DFT results

PBE gives BaPbTi2O6 (space group P4mm) a formation energy of -2.72 eV/atom.
PBEsol predicts that CaMg2Bi2 (space group P-3m1) has a formation energy of -0.57 eV/atom.
PBE predicts that TiWRuPt (space group P4mm) has a formation energy of -0.30 eV/atom.
MACE-MPA-0 (machine-learned potential) predicts that L10 NiCu (space group P4/mmm) has a formation energy of 0.05 eV/atom.